{"compound": "HfZrC2", "space_group": "R-3m", "method": "PET-MAD-S 1.6 (machine-learned potential)", "lowest optical phonon at the zone centre (negative if imaginary) [cm⁻¹]": 137.7}
{"compound": "Ta3WSi4C8", "space_group": "I-4m2", "method": "PET-OMAD-S (machine-learned potential)", "lowest optical phonon at the zone centre (negative if imaginary) [cm⁻¹]": 78.40}
{"compound": "Cu2AlGaO4", "space_group": "P-3m1", "system": "at 3 GPa", "method": "MACE-MPA-0 (machine-learned potential)", "lowest optical phonon at the zone centre (negative if imaginary) [cm⁻¹]": 60.77}
{"compound": "HfSTe", "system": "sheet, +2.25% biaxial strain in its plane", "method": "DFT-PBEsol", "lowest optical phonon at the zone centre (negative if imaginary) [cm⁻¹]": 78.83}
{"compound": "In2Te5", "space_group": "I4/m", "method": "PET-OMat-S (machine-learned potential)", "lowest optical phonon at the zone centre (negative if imaginary) [cm⁻¹]": 47.63}
{"compound": "TiNbSi4", "space_group": "Amm2", "method": "DFT-PBE", "lowest optical phonon at the zone centre (negative if imaginary) [cm⁻¹]": 141.9}
{"compound": "cuprite Cu2O", "system": "uniaxial strain ∥ [111]: +3%, transverse dimensions constant", "method": "PET-OMat-S (machine-learned potential)", "lowest optical phonon at the zone centre (negative if imaginary) [cm⁻¹]": 57.45}
{"compound": "ordered In0.5Ga0.5S0.5Se0.5", "space_group": "P3m1", "method": "r²SCAN+D4", "lowest optical phonon at the zone centre (negative if imaginary) [cm⁻¹]": 18.69}